Within r²SCAN, harmonic, Nb2TcOs (space group Fm-3m, cubic) is found to have a lowest optical phonon frequency ω_opt(Γ) in r2SCAN (< 0 if imaginary) of 155 1/cm, a maximum Γ-point phonon frequency ω_max (r²SCAN, no non-analytic term correction) of 198 1/cm, a softest cell-doubling zone-boundary phonon in r2SCAN (imaginary frequencies given as negative) of 98 1/cm, a softest unstable phonon frequency calculated with the r2SCAN functional (negative, or 0 if there is none) of 0 1/cm, a highest r2SCAN phonon frequency of 249 1/cm and an average phonon frequency (r2SCAN) of 166 1/cm. Within r²SCAN, harmonic, Sr3Au8 (space group Immm, orthorhombic) is found to have a lowest optical phonon frequency ω_opt(Γ) in r2SCAN (< 0 if imaginary) of 21 1/cm, a maximum Γ-point phonon frequency ω_max (r²SCAN, no non-analytic term correction) of 145 1/cm, a softest cell-doubling zone-boundary phonon in r2SCAN (imaginary frequencies given as negative) of 11 1/cm, a softest unstable phonon frequency calculated with the r2SCAN functional (negative, or 0 if there is none) of 0 1/cm, a highest r2SCAN phonon frequency of 152 1/cm and an average phonon frequency (r2SCAN) of 81 1/cm. Within r²SCAN, harmonic, La4Al3O10 (space group I4/mmm, tetragonal) is found to have a lowest optical phonon frequency ω_opt(Γ) in r2SCAN (< 0 if imaginary) of 81 1/cm, a maximum Γ-point phonon frequency ω_max (r²SCAN, no non-analytic term correction) of 669 1/cm, a softest cell-doubling zone-boundary phonon in r2SCAN (imaginary frequencies given as negative) of -151 1/cm, a softest unstable phonon frequency calculated with the r2SCAN functional (negative, or 0 if there is none) of -151 1/cm and a highest r2SCAN phonon frequency of 781 1/cm. Within r²SCAN, harmonic, NiSnSb (space group Pmn21, orthorhombic) is found to have a lowest optical phonon frequency ω_opt(Γ) in r2SCAN (< 0 if imaginary) of 84 1/cm, a maximum Γ-point phonon frequency ω_max (r²SCAN, no non-analytic term correction) of 239 1/cm, a softest cell-doubling zone-boundary phonon in r2SCAN (imaginary frequencies given as negative) of 40 1/cm, a softest unstable phonon frequency calculated with the r2SCAN functional (negative, or 0 if there is none) of 0 1/cm, a highest r2SCAN phonon frequency of 239 1/cm and an average phonon frequency (r2SCAN) of 141 1/cm. Within r²SCAN, harmonic, ordered Mg0.5Hg0.5O (space group R-3m, rhombohedral) is found to have a lowest optical phonon frequency ω_opt(Γ) in r2SCAN (< 0 if imaginary) of 135 1/cm, a maximum Γ-point phonon frequency ω_max (r²SCAN, no non-analytic term correction) of 682 1/cm, a softest cell-doubling zone-boundary phonon in r2SCAN (imaginary frequencies given as negative) of 22 1/cm, a softest unstable phonon frequency calculated with the r2SCAN functional (negative, or 0 if there is none) of 0 1/cm, a highest r2SCAN phonon frequency of 754 1/cm and an average phonon frequency (r2SCAN) of 320 1/cm. Within r²SCAN, harmonic, ScNi3Si2 (space group P6/mmm) is found to have a lowest optical phonon frequency ω_opt(Γ) in r2SCAN (< 0 if imaginary) of 60 1/cm, a maximum Γ-point phonon frequency ω_max (r²SCAN, no non-analytic term correction) of 447 1/cm, a softest cell-doubling zone-boundary phonon in r2SCAN (imaginary frequencies given as negative) of 64 1/cm, a softest unstable phonon frequency calculated with the r2SCAN functional (negative, or 0 if there is none) of 0 1/cm, a highest r2SCAN phonon frequency of 473 1/cm and an average phonon frequency (r2SCAN) of 240 1/cm. Within r²SCAN, harmonic, NbAu (space group Pmmn, orthorhombic) is found to have a lowest optical phonon frequency ω_opt(Γ) in r2SCAN (< 0 if imaginary) of 96 1/cm, a maximum Γ-point phonon frequency ω_max (r²SCAN, no non-analytic term correction) of 225 1/cm, a softest cell-doubling zone-boundary phonon in r2SCAN (imaginary frequencies given as negative) of 40 1/cm, a softest unstable phonon frequency calculated with the r2SCAN functional (negative, or 0 if there is none) of 0 1/cm, a highest r2SCAN phonon frequency of 228 1/cm and an average phonon frequency (r2SCAN) of 131 1/cm. Ag2InAlSe4 (space group I-4, tetragonal) was studied in r²SCAN+rVV10, harmonic, where its lowest optical phonon frequency ω_opt(Γ) in r2SCAN (< 0 if imaginary) equals 20 1/cm, its maximum Γ-point phonon frequency ω_max (r²SCAN, no non-analytic term correction) equals 353 1/cm, its softest cell-doubling zone-boundary phonon in r2SCAN (imaginary frequencies given as negative) equals 21 1/cm, its softest unstable phonon frequency calculated with the r2SCAN functional (negative, or 0 if there is none) equals 0 1/cm, its highest r2SCAN phonon frequency equals 369 1/cm and its average phonon frequency (r2SCAN) equals 147 1/cm.